* S3Se4SiY8(10-11) surface (R-3m, #166), terminated by 2 Y over Se2S2 and, on the other side, terminated by 2 Y over SiSe2S: r2SCAN meta-GGA average surface energy 1.37 J m⁻², azimuthally averaged mean surface stress (tensile > 0) 0.4 N/m
* Nb14S5 (Pnma), neutral S vacancy, site 4c at 0.29 0.25 0.08, S-rich: r2SCAN meta-GGA unrelaxed defect formation energy 3.47 eV, variation of the total magnetic moment 0.0 μB
* CaCl6Hg2 (P-1, #2): HSE06 hybrid DFT calculated monolayer energy gap 4.48 eV
* LaRh5Si2(011) surface (Immm, #71), terminated by La over Rh and, on the other side, terminated by Rh over Si: r2SCAN meta-GGA average surface energy 2.06 J m⁻², azimuthally averaged mean surface stress (tensile > 0) 2.0 N/m
* GeO6SrTe (P312, #149), antimony substitutional on germanium: r2SCAN with HSE06 band edges (remark: further charges may be stable) number of singly occupied orbitals in the +1 charge state 0.00, number of singly occupied orbitals in the 0 charge state 1
* HfO8Zr3 (P1, #1), missing oxygen atom, crystallographic site 1a located at 0.34, 0.36, 0.4: HSE06 hybrid DFT (remark: further charges may be stable) (+1/+2) defect level above the top of the valence band 3.65 eV, (+1/+2) defect level below the bottom of the conduction band 1.91 eV, (0/+1) defect level above the top of the valence band 4.08 eV, (0/+1) defect level below the bottom of the conduction band 1.48 eV, (-2/0) defect level above the top of the valence band 5.03 eV, (-2/0) defect level below the bottom of the conduction band 0.52 eV
* Al7GaO12 (R-3, #148), chlorine substitutional on oxygen, Wyckoff position 18f (0.0, 0.16, 0.25), at the chemical potential limit most favorable to the defect: r2SCAN with HSE06 band edges formation energy for E_F in the middle of the band gap 4.07 eV
* HfZrO4 (Pc), Ga on Hf's site next to Sc on Hf's site, an ordered alloy: HSE06 hybrid DFT binding energy of the complex (Ga_Hf^{-1} + Sc_Hf^{-1} ⇌ (Ga_Hf-Sc_Hf)^{-2}, energy cost of separating the pair) -0.12 eV
* B2O5Sr2(100) surface (P21/c, #14), terminated by O over Sr and O, from the bulk band edges: HSE06 hybrid DFT ionization potential (IP) 5.8 eV
* 6H-perovskite Ba3CaO9Sb2(001) surface, terminated by a half layer of BaO over O and Sb, from the bulk band edges: r2SCAN meta-GGA ionization potential (IP) 6.2 eV
* C-type O3Y2, complex formed by a calcium substitutional on yttrium and a missing oxygen atom: PBE0 binding energy of the complex (Ca_Y^{-1} + v_O^{+2} ⇌ (Ca_Y-v_O)^{+1}, energy cost of separating the pair) 0.95 eV, binding energy of the complex (Ca_Y^{-1} + v_O^{+1} ⇌ (Ca_Y-v_O)^{0}, energy cost of separating the pair) 0.52 eV, binding energy of the complex (Ca_Y^{-1} + v_O^{0} ⇌ (Ca_Y-v_O)^{-1}, energy cost of separating the pair) 0.09 eV
* As4GeTe7 (P-3m1, #164), As–Ge antisite pair, charge: 0: r2SCAN+rVV10 formation energy of a pair of neighbouring anti-site defects 0.08 eV
* BiCuPdSe3 (P212121, #19): r2SCAN with HSE06 band edges p-type doping limit above the VBM -0.06 eV, depth of the n-type pinning level below E_C -0.29 eV
* diamond (C), complex formed by silicon at a substitutional site and a hydrogen interstitial: r2SCAN meta-GGA (remark: Si_C–H_i(0) is lower with its parts further apart) binding energy of the complex (Si_C^{0} + H_i^{0} ⇌ (Si_C-H_i)^{0}, energy cost of separating the pair) -0.27 eV
* stannite Cu2Se4SnZn: r2SCAN meta-GGA DOS(E_F) (with SOC) 0.00 per eV per atom
* CuInS5Zn3(02-1) surface (P1, #1), terminated by CuInS5Zn3 over S, from the bulk band edges: HSE06 hybrid DFT ionization potential (IP) 6.1 eV
* Al3CoNiPdZr3(11-21) surface (P-6, #174), terminated by CoPd over Zr and, on the other side, terminated by NiAl over Zr: r2SCAN meta-GGA average surface energy 1.90 J m⁻², azimuthally averaged mean surface stress (tensile > 0) 1.7 N/m
* ErMnNi4 (F-43m), dilute Cr solute: r2SCAN meta-GGA (remark: it replaces Mn; with a chemical potential of -0.41 eV for the replaced atom) ΔH_sol (elemental solute reference) 0.33 eV
* alpha-Al2O3 (R-3c), Cl on O's site: HSE06 hybrid DFT (remark: shallow levels aren't counted) highest stable charge state q_max 1 e
* alpha-quartz O2Si(10-10) surface, terminated by Si over O: r2SCAN meta-GGA energy of occupied surface states above the valence band maximum 1.88 eV, depth of empty surface states below the conduction band minimum 0.30 eV, average surface stress (f_xx + f_yy)/2 (positive in tension) -0.3 N/m
* Mg2SnSiAs4 (I-4), O on As's site: r2SCAN+rVV10 with HSE06 band edges (-1/0) defect level above the top of the valence band 0.86 eV, (-1/0) defect level below the bottom of the conduction band 1.03 eV
* AlCu2GaO4 (P-3m1, #164), neutral missing oxygen atom, under O-rich growth conditions, lattice site 2d (1/3, 2/3, 0.09): r2SCAN meta-GGA unrelaxed defect formation energy 5.33 eV, variation of the total magnetic moment 0.0 μB
* Cl6NaU (C2/m, #12): r2SCAN+rVV10 E_vac − E_CBM (monolayer) 5.59 eV, M_tot (monolayer) 1 μB per formula unit, overall nucleus-to-nucleus thickness of the 2D sheet 3.55 angstrom, interlayer d-spacing of the bulk 5.43 angstrom, closest atomic contact between neighboring layers 3.67 angstrom
* alpha-MnO4S(011) surface, terminated by 2 O over 2 O and S: r2SCAN+U atom-projected moment m of the Mn atoms closest to the surface 4.14 μB
* Ba3OS2(10-13) surface (P-3m1, #164), terminated by a half layer of O over Ba, from the bulk band edges: r2SCAN+rVV10 ionization potential (IP) 4.0 eV
* Mg2OSe (Pmmn, #59), native selenium interstitial: r2SCAN with HSE06 band edges zero-phonon transition energy for hole capture by the q = -2 defect 2.57 eV, relaxation energy for hole capture in charge state -2 1.37 eV, emission maximum assuming radiative hole capture by a center of charge -2 1.19 eV, full width at half maximum of the emission band at 300 K for hole capture at charge -2 0.65 eV
* chalcopyrite As2MgSi, antisite silicon on the arsenic sublattice, under the most favorable growth conditions for the defect: r2SCAN with HSE06 band edges formation energy for E_F in the middle of the band gap 1.59 eV
* Ga3O3(PO4) (R3m), interstitial O, in the growth that favours it most: r2SCAN with HSE06 band edges ΔE_f(q = +2) with the Fermi energy at the VBM 1.72 eV, ΔE_f(q = +1) with the Fermi energy at the VBM 2.23 eV, ΔE_f(q = 0) with the Fermi energy at the VBM 4.05 eV, ΔE_f(q = -1) with the Fermi energy at the VBM 6.98 eV, ΔE_f(q = -2) with the Fermi energy at the VBM 10.01 eV
* CdC10N2H8Br2 (Cmmm): r2SCAN+rVV10 overall nucleus-to-nucleus thickness of the 2D sheet 4.31 angstrom, layer strain upon isolation from the bulk 0.7 %, interlayer d-spacing of the bulk 6.26 angstrom, closest atomic contact between neighboring layers 2.39 angstrom
* YAl7N8 (Cm), Zr on Y's site: r2SCAN with HSE06 band edges (remark: further charges may be stable) full width at half maximum of the emission band at 300 K for hole capture at charge 0 0.60 eV
* rhombohedral BaBiO3, missing oxygen atom, under the most favorable growth conditions for the defect: r2SCAN with HSE06 band edges (remark: further charges may be stable) formation energy for E_F in the middle of the band gap 0.15 eV
* BiRhS (P213, #198), nitrogen substitutional on sulfur, under the most favorable growth conditions for the defect: r2SCAN with HSE06 band edges ΔE_f(q = +1) with the Fermi energy at the VBM 3.18 eV, ΔE_f(q = 0) with the Fermi energy at the VBM 3.58 eV, ΔE_f(q = -1) with the Fermi energy at the VBM 4.05 eV